Simulation summary

Compound & Space group & Theory & Result \\
\hline
ScHfIn2 & P4/mmm & r²SCAN & states at the Fermi level per eV per atom of its element (Sc 3d) 0.73; states at the Fermi level per eV per atom of its element (Hf 5d) 0.86; states at the Fermi level per eV per atom of its element (In 5s) 0.021; states at the Fermi level per eV per atom of its element (In 5p) 0.17 \\
Ti$_6$PtBi$_2$ & P-62m, No. 189 & r²SCAN & states at the Fermi level per eV per atom of its element (Ti 3d) 0.85; states at the Fermi level per eV per atom of its element (Pt 5d) 0.14; states at the Fermi level per eV per atom of its element (Bi 6s) 0.004; states at the Fermi level per eV per atom of its element (Bi 6p) 0.048 \\
Hf$_3$MnIr$_2$ & Cmmm, No. 65 & r²SCAN & states at the Fermi level per eV per atom of its element (Hf 5d) 0.27; states at the Fermi level per eV per atom of its element (Mn 3d) 0.13; states at the Fermi level per eV per atom of its element (Ir 5d) 0.23 \\
LaAu$_2$AlGe & P4/nmm, No. 129 & r²SCAN & states at the Fermi level per eV per atom of its element (La 5d) 0.60; states at the Fermi level per eV per atom of its element (La 4f) 0.096; states at the Fermi level per eV per atom of its element (Au 5d) 0.083; states at the Fermi level per eV per atom of its element (Al 3p) 0.27; states at the Fermi level per eV per atom of its element (Ge 4s) 0.027; states at the Fermi level per eV per atom of its element (Ge 4p) 0.32 \\
La$_5$In$_3$ & I4/mcm, No. 140 & r²SCAN & states at the Fermi level per eV per atom of its element (La 5d) 0.79; states at the Fermi level per eV per atom of its element (La 4f) 0.080; states at the Fermi level per eV per atom of its element (In 5s) 0.022; states at the Fermi level per eV per atom of its element (In 5p) 0.53 \\
Pd6PtAg5 & Immm & r²SCAN & states at the Fermi level per eV per atom of its element (Pd 4d) 0.84; states at the Fermi level per eV per atom of its element (Pt 5d) 1.45; states at the Fermi level per eV per atom of its element (Ag 4d) 0.089 \\
Na3TlCe2Se6 & C2/m & r2SCAN+rVV10 & states at the Fermi level per eV per atom of its element (Tl 6s) 0.95; states at the Fermi level per eV per atom of its element (Tl 6p) 0.006; states at the Fermi level per eV per atom of its element (Ce 5d) 0.15; states at the Fermi level per eV per atom of its element (Ce 4f) 4.56; states at the Fermi level per eV per atom of its element (Se 4p) 0.24 \\
La$_{11}$Co$_4$Ge$_6$ & C2/m, No. 12 & r²SCAN & states at the Fermi level per eV per atom of its element (La 5d) 0.47; states at the Fermi level per eV per atom of its element (La 4f) 0.049; states at the Fermi level per eV per atom of its element (Co 3d) 0.51; states at the Fermi level per eV per atom of its element (Ge 4s) 0.005; states at the Fermi level per eV per atom of its element (Ge 4p) 0.19 \\
Hf$_2$Cr$_3$Si & R-3m, No. 166 & r²SCAN & states at the Fermi level per eV per atom of its element (Hf 5d) 0.87; states at the Fermi level per eV per atom of its element (Cr 3d) 0.83; states at the Fermi level per eV per atom of its element (Si 3p) 0.13 \\
Ni$_3$Pt$_{13}$ & Amm2, No. 38 & r²SCAN & states at the Fermi level per eV per atom of its element (Ni 3d) 1.17; states at the Fermi level per eV per atom of its element (Pt 5d) 1.00 \\
Hf$_9$W$_4$Co & P6$_3$/mmc, No. 194 & r²SCAN & states at the Fermi level per eV per atom of its element (Hf 5d) 0.74; states at the Fermi level per eV per atom of its element (W 5d) 0.78; states at the Fermi level per eV per atom of its element (Co 3d) 0.64 \\
antiperovskite La$_3$InC & - & r²SCAN & states at the Fermi level per eV per atom of its element (La 5d) 0.43; states at the Fermi level per eV per atom of its element (La 4f) 0.075; states at the Fermi level per eV per atom of its element (In 5s) 0.007; states at the Fermi level per eV per atom of its element (In 5p) 0.62; states at the Fermi level per eV per atom of its element (C 2p) 0.47 \\
Pd5Al2 & Pnma & r²SCAN & states at the Fermi level per eV per atom of its element (Pd 4d) 0.19; states at the Fermi level per eV per atom of its element (Al 3p) 0.23 \\
Sc$_3$Ru$_2$Cu & P4/mmm, No. 123 & r²SCAN & states at the Fermi level per eV per atom of its element (Sc 3d) 0.51; states at the Fermi level per eV per atom of its element (Ru 4d) 0.29; states at the Fermi level per eV per atom of its element (Cu 3d) 0.086 \\
Ca$_5$Pt$_2$Ga & I4/mcm, No. 140 & r²SCAN & states at the Fermi level per eV per atom of its element (Ca 3d) 0.17; states at the Fermi level per eV per atom of its element (Pt 5d) 0.042; states at the Fermi level per eV per atom of its element (Ga 4s) 0.026; states at the Fermi level per eV per atom of its element (Ga 4p) 0.40 \\
Ni$_9$Ga$_2$Ge & P4/mmm, No. 123 & r²SCAN & states at the Fermi level per eV per atom of its element (Ni 3d) 0.65; states at the Fermi level per eV per atom of its element (Ga 4s) 0.092; states at the Fermi level per eV per atom of its element (Ga 4p) 0.096; states at the Fermi level per eV per atom of its element (Ge 4s) 0.030; states at the Fermi level per eV per atom of its element (Ge 4p) 0.12 \\